First-principles data

When chlorine substituting for oxygen (Cl_O) in calcium copper oxide CaCu₆O₈ (No. 225) (1 in 32) is calculated with vdW-DF2, the substitution energy E_sub is 1.64 eV. When Ta₂MoAl₈Ni intermetallic (No. 156) is calculated with GGA-PBEsol, the formation energy is -0.25 eV atom⁻¹. When the (010) surface of Ca2Mn2P2N (C2/m) (9.2 Å film) is calculated with GGA-PBEsol, the N(E) within ~0.2 eV of EF is 0.620 states/eV per atom, the degree of spin polarisation around EF is 0.46 % and the maximum local spin moment is 1.446 Bohr magnetons. When ordered Ba₀.₅Sr₀.₅Tl₂O₂ (No. 10) is calculated with rev-vdW-DF2 (remark: doubtful: it relaxed to a cell whose proportions differ from the given one's by over 8%), the formation energy is -1.59 eV atom⁻¹. When the (010) surface of Ru₃CuAl₆ intermetallic (No. 38) (8.7 Å film) is calculated with TM, the E_vac − EF is 4.68 eV. We ran GGA-PBEsol on chlorine substituting for oxygen (Cl_O) (site 8 of 9) in aluminum oxide Al₂O₃ (No. 6) (1 in 18) and found that its total magnetic moment per cell is 1 Bohr magnetons and its maximum local spin moment is 0.108 Bohr magnetons. We ran HSE on the (100) surface of HfPd₂Cu intermetallic (No. 139) (9.8 Å film) and found that its N(E) within ~0.2 eV of EF is 0.548 states/eV per atom. When ordered CoPTe₀.₂₅Se₀.₇₅ (No. 7) is calculated with WC (remark: doubtful: it includes the strain energy of another functional's geometry), the formation energy is -0.44 eV atom⁻¹. When a neutral germanium self-interstitial (Geᵢ) in Ba₉Ge₄O (No. 12) (28-atom cell, from the pure elements) is calculated with r2SCAN+D3(BJ)-ATM, the formation energy is -0.13 eV. When the (10-10) surface of MgHf2Ni4Al (P-3m1) (10.7 Å film) is calculated with r2SCAN+rVV10, the E_surf is 2.71 J m⁻². When a neutral lithium vacancy defect (Vac_Li) in potassium lithium lead oxide K₂Li₂PbO₄ (No. 12) (27-atom cell, from the pure elements) is calculated with AM05 (remark: doubtful: it includes the strain energy of another functional's geometry), the formation energy is 4.13 eV. We ran HSE on a neutral Nb vacancy (site 2 of 3) in Nb3Mo4 (R3m) (28-atom cell, Mo-rich) (remark: doubtful: it includes the strain energy of another functional's geometry) and found that its formation energy is 3.83 eV. We ran MACE-MPA-0 (machine-learned potential) on the hafnium niobium aluminum carbide Hf₃NbAl₂C₂ (No. 156) and found that its single-crystal elastic constant C44 is 96.59 GPa, its Poisson's ratio (Hill) is 0.242, its longitudinal wave velocity of the polycrystalline aggregate is 5.462 km/s, its vt (polycrystal) is 3.187 km/s and its Debye temperature (elastic) is 416.2 K. We ran optB86b-vdW on a sheet of manganese tin selenide MnSnSe₄ (No. 12) (1 layer) and found that its net magnetization is 0.48 Bohr magnetons per atom. We ran mBEEF on vanadium substituting for zirconium in cubic ZrMgF₆ (1 in 4) and found that its total magnetic moment per cell is 1 Bohr magnetons and its maximum local spin moment is 1.050 Bohr magnetons. We ran HSE on the (110) surface of nickel tin antimonide Ni₃Sn₂Sb (No. 63) (11.8 Å film) (remark: doubtful: it includes the strain energy of another functional's geometry) and found that its E_surf is 1.29 J m⁻².